Calculated properties

m-HfO$_2$(001) between two TaN(001) contacts, O atom (bonded to 3 Hf at 2.00 to 2.12 Å; 3.4 Å into the monoclinic HfO2(001) from the electrode's outer plane) in a stack by PBEsol ΔSCF on r2SCAN geometries (remark: atoms' shifts narrowly missed their lab check; one small model of the interface; the stack has a lower, rebuilt form; the shift's zero is unsure by a few tenths of an eV) → O 1s core-level shift with respect to the mean binding energy 3–5.5 Å from the metal in m-HfO$_2$(001) -0.36 eV, initial-state (IS) core-level shift ΔE$_{IS}$ of O 1s, with the mean binding energy 3 to 5.5 Å away from the metal in monoclinic HfO$_2$(001) taken as zero -0.46 eV, final-state contribution to the O 1s core-level shift relative to the mean line 3 to 5.5 Å from the metal in monoclinic HfO$_2$(001) 0.10 eV
cubic Y$_2$O$_3$ [Ia$\bar{3}$], Si substitutional on Y paired with an O interstitial ($\mathrm{Si_{Y}}$–$\mathrm{O_{i}}$), charge -1, on the Y site with 6 O at 2.25 to 2.33 Å, atom: O with 1 Si at 1.63 Å and 3 Y at 2.28 to 2.30 Å, part of the defect by PBEsol ΔSCF on r2SCAN geometries (remark: such values missed their lab check) → O 1s core-level shift relative to the perfect crystal 0.59 eV
am-InGaZnO$_4$, O atom (neighbours Ga at 1.82 Å (which has 4 O), In at 2.10 Å (4 O), In at 2.11 Å (6 O)), defect-free quenched configuration #7 by HSE06 ΔSCF on r2SCAN geometries (remark: not checked against measurements; a learned potential made the glass) → O 1s core-level binding energy shift relative to the O average in the defect-free film -0.28 eV
amorphous indium gallium zinc oxide with an atomic ratio of In:Ga:Zn = 4:2:3, O atom (neighbours In at 2.10 Å (which has 6 O), In at 2.15 Å (5 O), In at 2.27 Å (6 O), In at 2.28 Å (5 O); 2.4 Å from the defect) at interstitial H (charge -1; as H on metal; nearest metals In at 1.8 Å, In at 2.0 Å, Ga at 2.1 Å, In at 2.6 Å and In at 3.5 Å) by LAK ΔSCF on r2SCAN geometries (remark: not checked against measurements; a learned potential made the glass; usually not the lowest form at this charge; without the cell's charged background, about 0.2 eV higher per unit of positive charge) → O 1s core-level binding energy shift relative to the O average in the defect-free film -0.56 eV
compressively strained SiO$_2$/Si(001) (1.5% biaxial), O atom (bonded to 2 Si at 1.61 Å with an angle of 142°; 5.8 Å into the amorphous SiO2 from the interface) in a stack by PBEsol ΔSCF on HSE06 geometries (remark: atoms' shifts narrowly missed their lab check; one small model of the interface) → O 1s XPS peak shift towards higher binding energy from the average position inside the amorphous SiO$_2$ -0.05 eV, initial-state O 1s CLS (vs. a-SiO$_2$ interior average) -0.05 eV, final-state term of ΔE$_B$(O 1s) relative to the mean line inside the a-SiO$_2$ 0.00 eV
nitrogen-containing SiO$_2$ on the ±(0001) surfaces of 4H-SiC, O atom (bonded to 2 Si at 1.61 to 1.62 Å with an angle of 144°; 4.7 Å from the defect's centre; 3.2 Å into the amorphous SiO2 from the interface at the Si face (0001) of 4H-SiC) at an O vacancy (charge 0; 5.4 Å into the amorphous SiO2 from the interface at the Si face (0001) of 4H-SiC) in a stack by r2SCAN ΔSCF on HSE06 geometries (remark: atoms' shifts narrowly missed their lab check; one small model of the interface) → XPS binding-energy shift of O 1s from the same atom's defect-free value 0.00 eV
amorphous indium-zinc oxide (1:1 In:Zn), O atom (neighbours Zn at 1.92 Å (which has 4 O), Zn at 1.92 Å (4 O), In at 2.24 Å (5 O), In at 2.44 Å (6 O)), defect-free quenched configuration #2 by r2SCAN ΔSCF (remark: not checked against measurements; a learned potential made the glass) → O 1s core-level binding energy shift relative to the O average in the defect-free film 0.17 eV
amorphous Al2O3 on amorphous InGa3Zn2O8, O atom (bonded to 2 Al at 1.76 to 1.91 Å and 1 In at 2.11 Å; 0.9 Å into the amorphous Al2O3 from the interface) in a stack by HSE06 ΔSCF (remark: atoms' shifts narrowly missed their lab check; one small model of the interface; includes this model's interface dipole) → O 1s XPS peak shift towards higher binding energy from the average position inside the amorphous InGa$_3$Zn$_2$O$_8$ -0.21 eV
SiO2 on the polar faces of Al0.25Ga0.75N, O atom (bonded to 1 Si at 1.59 Å and 1 Ga at 1.78 Å with an angle of 125°; 1.0 Å into the amorphous SiO2 from the interface at the metal face (0001) of Al0.25Ga0.75N) in a stack by r2SCAN ΔSCF on HSE06 geometries (remark: atoms' shifts narrowly missed their lab check; one small model of the interface) → O 1s XPS peak shift towards higher binding energy from the average position inside the amorphous SiO$_2$ -1.55 eV
amorphous In-Zn oxide (In:Zn = 1:5), O atom (of a hydroxyl; neighbours Zn at 2.00 Å (which has 3 O), Zn at 2.03 Å (4 O), Zn at 2.08 Å (5 O); H at 1.008 Å; 1.01 Å from the defect) at interstitial H (charge -1; as a hydroxyl; nearest metals Zn at 2.3 Å, Zn at 2.3 Å, Zn at 2.6 Å, Zn at 2.7 Å and Zn at 2.9 Å) by LAK ΔSCF on r2SCAN geometries (remark: a learned potential made the glass; it may ionize in a larger cell; metals trap two of the electrons, and in HSE06 such forms are almost never as stable as charge +1; without the cell's charged background, about 0.2 eV higher per unit of positive charge) → O 1s core-level binding energy shift relative to the O average in the defect-free film 0.72 eV
monoclinic HfO$_2$ [P2$_1$/c], In substitutional on Hf paired with a vacant O site (InHf–VO), charge -1, on the O site with 3 Hf at 2.04 to 2.14 Å, atom: O with 2 Hf at 2.01 to 2.09 Å and 1 In at 2.18 Å, 2.2 Å from the defect by PBEsol ΔSCF on r2SCAN geometries (remark: such values missed their lab check) → O 1s binding energy shift with respect to the corresponding site in the pristine bulk -0.65 eV, O 1s core-level binding energy shift relative to the average over O sites in the perfect crystal -0.89 eV
clean (110)-oriented InP surface, O atom (bonded to H and C) of intact adsorbed acetic acid, surface coverage 0.68 nm⁻² by r2SCAN ΔSCF on r2SCAN+rVV10 geometries (remark: not checked against measurements; less sure, as electrons probably drifted into a level that the hole pulls down) → O 1s binding energy shift relative to O bonded to H and C in gas-phase AcOH -1.36 eV, final-state (screening) part of the O 1s shift (relative to O bonded to H and C in gaseous AcOH) -2.28 eV
amorphous In-Ga-Zn oxide (In:Ga:Zn = 1:4:1), O atom (of a hydroxyl; neighbours Ga at 1.86 Å (which has 4 O), Zn at 1.99 Å (4 O); H at 0.984 Å; 0.98 Å from the defect) at interstitial H (charge -1; as a hydroxyl; nearest metals Ga at 2.4 Å, Zn at 2.5 Å, Zn at 2.5 Å, Ga at 2.8 Å and In at 3.0 Å) by LAK ΔSCF on r2SCAN geometries (remark: a learned potential made the glass; it may ionize in a larger cell; metals trap two of the electrons, and in HSE06 such forms are almost never as stable as charge +1; without the cell's charged background, about 0.2 eV higher per unit of positive charge) → O 1s core-level binding energy shift relative to the O average in the defect-free film 1.30 eV
α-quartz SiO$_2$, Sn substitutional on Si paired with a H interstitial defect ($\mathrm{Sn_{Si}}$–$\mathrm{H_{i}}$), charge -1, atom: O with 1 Si at 1.58 Å and 1 Sn at 2.08 Å, 1.7 Å from the defect by HSE06 ΔSCF on r2SCAN geometries (remark: such values missed their lab check) → O 1s core-level shift relative to the perfect crystal -3.15 eV
amorphous gallium-zinc oxide (1:1 Ga:Zn), O atom (neighbours Zn at 1.82 Å (which has 3 O), Zn at 1.86 Å (4 O), Zn at 1.97 Å (4 O); 3.28 Å from the defect) at an O vacancy (charge 0; the missing O was bonded to 2 Ga and 2 Zn; nearest metals Ga at 1.4 Å, Ga at 1.6 Å, Zn at 2.3 Å, Zn at 2.8 Å and Zn at 2.9 Å) by r2SCAN ΔSCF (remark: not checked against measurements; a learned potential made the glass) → O 1s core-level binding energy shift relative to the O average in the defect-free film -0.95 eV
p(2×2) asymmetric-dimer reconstruction of clean Si(100), O atom (in OH; bonded to H, and to Si of the surface) of reacted acetylacetone (enol) (split into C5H7O (on Si) and OH (on Si)), surface coverage 0.85 nm⁻² by HSE06 ΔSCF on r2SCAN+rVV10 geometries (remark: not checked against measurements; other products may be lower) → core-level O 1s binding-energy shift (relative to O bonded to H and C in gaseous Hacac) -1.63 eV
α-Al2O3 [R-3c], Zn on Al's site next to interstitial H, charge 0, atom: O with 1 H at 0.99 Å, 3 Al at 1.88 to 2.11 Å and 1 Zn at 2.40 Å, 1.0 Å from the defect by PBEsol ΔSCF on r2SCAN geometries (remark: such values missed their lab check) → O 1s core-level shift relative to the perfect crystal 1.70 eV
a-Al$_2$O$_3$-coated a-InGaZnO$_4$, O atom (bonded to 1 Ga at 1.88 Å, 2 Zn at 2.04 to 2.06 Å and 1 In at 2.32 Å; 6.6 Å into the amorphous InGaZnO4 from the interface) in a stack by r2SCAN ΔSCF on HSE06 geometries (remark: atoms' shifts narrowly missed their lab check; one small model of the interface) → O 1s XPS peak shift towards higher binding energy from the average position inside the amorphous InGaZnO$_4$ 0.47 eV
Mo(110), with half a layer of O in threefold hollows (2×1), O atom (bonded to C) of intact adsorbed tricarbonyl(2,3-dimethylbutadiene)ruthenium, coverage 0.89 per nm² by RPBE ΔSCF on r2SCAN+rVV10 geometries (remark: not checked against measurements; at best metastable, as a reacted form is lower) → shift in oxygen 1s binding energy, after addition of the substrate's work function before adsorption, from that of oxygen bonded to carbon in Ru(dmbd)(CO)$_3$ vapour -1.33 eV
bare TiN(100), O atom (bonded to H and C, and to Ti of the surface; donating an H bond to N) of intact adsorbed EtOH, coverage 0.86 per nm² by RPBE ΔSCF on r2SCAN+rVV10 geometries (remark: not checked against measurements; the hole is probably overscreened in this small cell) → core-level O 1s binding-energy shift (relative to O bonded to H and C in gaseous EtOH, after adding the adsorbate-free surface's work function) -1.98 eV
amorphous gallium-zinc oxide (2:1 Ga:Zn), O atom (neighbours Ga at 1.85 Å (which has 4 O), Ga at 1.86 Å (4 O), Ga at 1.93 Å (3 O); 3.13 Å from the defect) at an O vacancy (charge 0; the missing O was bonded to 3 Ga; nearest metals Ga at 1.4 Å, Ga at 1.6 Å, Ga at 2.3 Å, Ga at 3.4 Å and Zn at 3.4 Å) by LAK ΔSCF on r2SCAN geometries (remark: not checked against measurements; a learned potential made the glass) → O 1s core-level binding energy shift relative to the O average in the defect-free film 0.27 eV
a-Al$_2$O$_3$-coated a-In$_3$GaZn$_2$O$_8$, O atom (bonded to 3 Al at 1.74 to 2.02 Å; 4.8 Å from the defect's centre; 0.2 Å into the amorphous Al2O3 from the interface) at an O vacancy with added NH (charge 0; 1.1 Å into the amorphous In3GaZn2O8 from the interface) in a stack by PBEsol ΔSCF on HSE06 geometries (remark: atoms' shifts narrowly missed their lab check; one small model of the interface; includes this model's interface dipole) → O 1s CLS vs. mean BE inside defect-free a-In$_3$GaZn$_2$O$_8$ 0.58 eV, O 1s ΔBE (initial-state part, ref. mean BE inside a-In$_3$GaZn$_2$O$_8$ without the defect) -0.66 eV, final-state shift ΔE$_{FS}$(O 1s) vs. the mean line inside a-In$_3$GaZn$_2$O$_8$ without the defect 1.24 eV
orthorhombic Hf$_{0.5}$Zr$_{0.5}$O$_2$ capacitor with W(001) electrodes and 6.0 excess oxygen atoms per nm², O atom (bonded to 2 Zr at 2.02 to 2.04 Å and 1 W at 2.17 Å; 2.7 Å from the defect's centre; 2.1 Å into the orthorhombic Hf0.5Zr0.5O2 from the electrode's outer plane that the polarization points towards) at Cl on O's site (1.5 Å into the orthorhombic Hf0.5Zr0.5O2 from the electrode's outer plane that the polarization points towards) in a stack by r2SCAN ΔSCF (remark: atoms' shifts narrowly missed their lab check; one small model of the interface; the stack has a lower, rebuilt form; includes a wider rearrangement of the stack; the shift's zero is unsure by a few tenths of an eV) → core-level O 1s binding-energy shift (relative to the mean line 3 to 5.5 Å from the metal in the orthorhombic Hf0.5Zr0.5O2 without the defect) -0.32 eV
bare Cu(100) surface, O atom (bonded to H and C, and to Cu of the surface) of intact adsorbed EtOH, surface coverage 0.99 nm⁻² by RPBE ΔSCF on r2SCAN+rVV10 geometries (remark: not checked against measurements) → core-level O 1s binding-energy shift (relative to O bonded to H and C in gaseous EtOH, after adding the adsorbate-free surface's work function) -1.39 eV
amorphous indium gallium zinc oxide with an atomic ratio of In:Ga:Zn = 1:1:2, O atom (neighbours Ga at 1.89 Å (which has 4 O), Zn at 1.98 Å (4 O), In at 2.03 Å (4 O)), defect-free quenched configuration #4 by r2SCAN ΔSCF (remark: not checked against measurements; a learned potential made the glass) → O 1s core-level binding energy shift relative to the O average in the defect-free film 0.26 eV
amorphous indium gallium zinc oxide with an atomic ratio of In:Ga:Zn = 10:1:1, O atom (of a hydroxyl; neighbours Zn at 1.98 Å (which has 5 O), Zn at 2.11 Å (4 O), In at 2.28 Å (5 O); H at 0.994 Å; 0.99 Å from the defect) at an O vacancy holding two H (charge +2; as one H on metal and a hydroxyl; the missing O was bonded to 2 In, 1 Ga and 1 Zn; nearest metals In at 2.1 Å, Zn at 2.2 Å, In at 2.2 Å, Ga at 2.4 Å and Ga at 3.7 Å) by LAK ΔSCF on r2SCAN geometries (remark: a learned potential made the glass; without the cell's charged background, about 0.2 eV higher per unit of positive charge) → O 1s core-level binding energy shift relative to the O average in the defect-free film 1.26 eV
amorphous Ga2O3, O atom (neighbours Ga at 1.78 Å (which has 4 O), Ga at 1.82 Å (4 O); 2.53 Å from the defect) at interstitial H (charge -1; as H on metal; nearest metals Ga at 1.6 Å, Ga at 2.2 Å, Ga at 2.5 Å, Ga at 2.6 Å and Ga at 3.2 Å) by r2SCAN ΔSCF (remark: not checked against measurements; a learned potential made the glass; usually not the lowest form at this charge; includes a lasting rearrangement of the glass; without the cell's charged background, about 0.2 eV higher per unit of positive charge) → O 1s core-level binding energy shift relative to the O average in the defect-free film -0.96 eV
cuprite Cu$_2$O, Zn substitutional on Cu (ZnCu), charge +1, atom: O with 1 Zn at 1.85 Å and 3 Cu at 1.85 Å, 1.9 Å from the defect by PBEsol ΔSCF on r2SCAN geometries (remark: such values missed their lab check; less sure, as charge may have moved towards the hole) → O 1s core-level shift relative to the perfect crystal 0.74 eV
a-HfO$_2$-coated a-SiO$_2$, O atom (bonded to 4 Hf at 2.15 to 2.33 Å; 2.2 Å into the amorphous HfO2 from the interface) in a stack by PBEsol ΔSCF on HSE06 geometries (remark: atoms' shifts narrowly missed their lab check; one small model of the interface) → O 1s XPS peak shift towards higher binding energy from the average position inside the amorphous HfO$_2$ 0.00 eV, initial-state O 1s CLS (vs. a-HfO$_2$ interior average) 0.06 eV, final-state term of ΔE$_B$(O 1s) relative to the mean line inside the a-HfO$_2$ -0.06 eV
amorphous In-Ga-Zn oxide (In:Ga:Zn = 4:1:1), O atom (of a hydroxyl; neighbours In at 2.17 Å (which has 5 O), In at 2.24 Å (6 O), In at 2.33 Å (6 O); H at 0.977 Å; 0.98 Å from the defect) at interstitial H (charge +1; as a hydroxyl; nearest metals In at 2.5 Å, In at 2.6 Å, In at 2.8 Å, Ga at 3.1 Å and In at 3.1 Å) by r2SCAN ΔSCF (remark: a learned potential made the glass; without the cell's charged background, about 0.2 eV higher per unit of positive charge) → O 1s core-level binding energy shift relative to the O average in the defect-free film 1.99 eV
amorphous indium gallium zinc oxide with an atomic ratio of In:Ga:Zn = 5:1:6, O atom (of those within 4 Å) whose 1s level changes most at an O vacancy holding one H (charge -1; with two electrons trapped on metals) by LAK ΔSCF on r2SCAN geometries (remark: not checked against measurements; a learned potential made the glass; without the cell's charged background, about 0.2 eV higher per unit of positive charge; most sites may ionize in a larger cell; some sites aren't minima in HSE06; some sites include a lasting rearrangement of the glass; most sites are probably less stable than at charge +1) → average O 1s binding energy shift of 12 sites with respect to the O average in the defect-free film -0.30 eV, lowest of 12 site-resolved oxygen 1s binding-energy shifts, with the oxygen mean in the defect-free film taken as zero -1.40 eV, O 1s BE shift vs. the defect-free film's O mean (highest of 12 sites) 0.54 eV
amorphous HfO2 on monolayer MoS2, O atom (bonded to 4 Hf at 2.06 to 2.30 Å; 5.9 Å into the amorphous HfO2 from the interface) in a stack by r2SCAN ΔSCF on HSE06+D3(BJ) geometries (remark: atoms' shifts narrowly missed their lab check; one small model of the interface) → O 1s XPS peak shift towards higher binding energy from the average position inside the amorphous HfO$_2$ 0.29 eV